DFT results

[r²SCAN ΔSCF on r²SCAN+rVV10 geometries] hydroxylated m-HfO2(001) slab with 7.6 bridge-bonded OH per nm² of surface, C atom (bonded to 2 H, O and C) of intact adsorbed EtOH, surface concentration Γ = 0.95 nm⁻² (remark: not checked against measurements): core-level C 1s binding-energy shift (relative to C bonded to 2 H, O and C in gaseous EtOH) = -0.22 eV, initial-state part of the C 1s shift (relative to C bonded to 2 H, O and C in gaseous EtOH) = 1.04 eV, final-state (screening) part of the C 1s shift (relative to C bonded to 2 H, O and C in gaseous EtOH) = -1.26 eV
[r²SCAN on HSE06 geometries] bixbyite In2O3, substitutional molybdenum on the indium site next to an oxygen interstitial, charge 0, spin 1/2, on the In site with 6 O at a mean 2.19 Å, about C1 symmetry, nucleus: In with 6 O at 2.12 to 2.22 Å, 3.32 Å from the atom with the most spin: net spin on the atom (in its Voronoi cell) = 0.005 electrons
[PBE0-D3(BJ) on r²SCAN+rVV10 geometries] vitreous La2Hf2O7, reaction La-O + HF → La-F + H-O of one molecule with one La-O bond, typical-bond average, N = 3 (remark: the same calculation in r2SCAN+rVV10 missed its lab check on reaction energies; a learned potential made the glass; the search is unsure in glasses with a metal; at some sites the attacked bond doesn't fully break): reaction energy (from the free gas and the empty glass, negative if favourable) = -0.78 eV
[HSE06 on r²SCAN geometries] amorphous In-Ga oxide (In:Ga = 1:1), In atom (bonded to 5 O; to 4 O without the defect; 2.72 Å from the defect) at interstitial H (charge -1; as a hydroxyl; nearest metals Ga at 2.6 Å, In at 2.7 Å, In at 2.9 Å, In at 2.9 Å and Ga at 2.9 Å) (remark: such values missed their lab check, which had only other elements; a learned potential made the glass; metals trap two of the electrons, and in HSE06 such forms are almost never as stable as charge +1): quadrupole coupling C_Q of ¹¹⁵In = 333 MHz
[DFT-PBEsol] Σ19 (331)[1-10] symmetric tilt grain boundary in fcc Ir, tension along z (GB normal) at 0 K, ε_xx = ε_yy = 0, 28-site bicrystal, min. width 2.7 Å, inter-GB distance 13 Å, ENCUT = 450 eV, ε_zz referred to the pure bicrystal length, σ_zz > 0 for tension: normal stress (at 0% strain) = 0.7 GPa, normal stress (at 3% strain) = 16.0 GPa, normal stress (at 6% strain) = 27.5 GPa, normal stress (at 9% strain) = 34.1 GPa, normal stress (at 12% strain) = 36.1 GPa, normal stress (at 15% strain) = 38.7 GPa
[harmonic transition-state theory on RPBE//rev-vdW-DF2] reaction Mo((CH3)3CN)2(N(CH3)2)2* → Mo((CH3)3CN)2(N(CH3)2)* + N(CH3)2* on Mo(110) precovered with 4.6 CO per nm², surface cell area 1.75 nm² (remark: may be too fast, as any rise to the separated fragments isn't counted): log10 of the forward rate constant in s⁻¹ (200 °C) = 6.9, log10 of the forward rate constant in s⁻¹ (300 °C) = 7.9, log10 of the forward rate constant in s⁻¹ (400 °C) = 8.7
[optB86b-vdW on r²SCAN geometries] ZrB2 (P6/mmm, hexagonal), substitutional indium on the zirconium site (remark: not checked against measurements; may not be converged with the cell's size): solution energy (against bulk In and bulk Zr) = 5.73 eV
[HSE06 on r²SCAN+rVV10 geometries] polar orthorhombic (Pca21) ZrO2 with Ti on 12.5% of the cation sites, (111) film, equibiaxial strain 0%, one SQS realization (Zr28Ti4O64), lowest unconstrained path found for polarization switching in 32 f.u.: calculated band gap (at the transition state) = 5.0 eV
[optB88-vdW//rev-vdW-DF2] Al(CH3)Cp adsorbed on Al-terminated Ni2Al3(10-11) (remark: the same calculation in rev-vdW-DF2 missed its lab check): formation energy (against Al(s), CH4(g) and H2(g)) = 5.04 eV
[DFT-HSE06] rutile SnO2, substitutional copper on the tin site, total magnetization (μB): 4 for q = +1, 3 for q = 0, metastable minimum for q = 0 (remark: the spin is unsure; such energies were too low in their lab check): vertical emission energy if radiative (electron capture at charge +1) = 1.38 eV, vertical photoionization energy (hole release from charge +1) = 1.48 eV
[HSE06 ΔSCF on r²SCAN+rVV10 geometries] Al2O3 (amorphous, 7.2 surface OH per nm²), C atom (bonded to 2 H, N and C; one of 4 alike) of intact adsorbed Zr(NEtMe)4, surface concentration Γ = 0.45 nm⁻² (remark: its lab check passed, but had no case like this; one small patch, and a learned potential made the glass; the surface is metastable, as it has a lower form; at best metastable, as a reacted form is lower; a bond of the surface opens): core-level C 1s binding energy (from the vacuum level of the adsorbate-free surface, calibrated to one measured line) = 290.78 eV
[DFT-HSE06] substitutional Cu on an Ga site near the amorphous HfO2/amorphous InGaZnO4 interface, in the amorphous InGaZnO4, 3.1 Å away from interface 1 (remark: one site in one model): transition level above valence band of amorphous InGaZnO4 (0/-1) = 1.31 eV
[harmonic transition-state theory on RPBE//rev-vdW-DF2] reaction Cu(hfac)(cod)* → Cu(cod)* + hfac* on Al-terminated θ-CuAl2(001) precovered with 13.7 H per nm², 1.83 nm² cell, cod: 1,5-cyclooctadiene, hfac: hexafluoroacetylacetonate (remark: the barrier may be too high, as the path starts above the reactants' lowest state; the saddle has no imaginary mode on a rigid slab; the surface itself rearranges; the layer rearranges into a higher form than its reference, and a lower one may exist; may include a further rebuilding of the surface; any barrier to entering the layer is left out; may be too fast, as any rise to the separated fragments isn't counted): log10 of the reaction probability per collision from the gas (300 °C, if the layer doesn't block it) = -10.2
[ωB97M-V/SMD//B3LYP-D4] second intermediate in the aqueous cleavage of the Si-O bond of Si(OH)3-OH by H3PO4, 4 further explicit waters, etchant at 1 mol/L, associative path; at this point: adduct: Si-O Wiberg bond order (bond to the leaving group) = 0.60, intrinsic atomic orbital charge on the central Si = 1.89 e, intrinsic atomic orbital charge on the leaving O = -0.89 e
[r²SCAN+rVV10//rev-vdW-DF2] elementary step Al(C2H5)3(ads) + ZrF4(ads) → Al(C2H5)3F(ads) + ZrF3(ads) on Al-terminated D0_23 ZrAl3(110) (remark: the same calculation in rev-vdW-DF2 missed its lab check; the barrier may be too low, as DFT didn't follow the whole path): activation barrier from the separately adsorbed reactants = 1.72 eV
[RPBE//rev-vdW-DF2] TaI5 adsorbed on Si-terminated TaSi2(10-12) precovered with 6.5 I per nm², 1.53 nm² cell (remark: the same calculation in rev-vdW-DF2 missed its lab check on clean surfaces; the surface itself rearranges; an adsorbed state may be short-lived; it may split as it lands; the search may have missed a lower arrangement of the layer): adsorption energy (negative if bound) = 0.45 eV